## InGaS3 in R3c
GGA-PBE results
directionally averaged hole effective mass (harmonic mean): 0.630 mₑ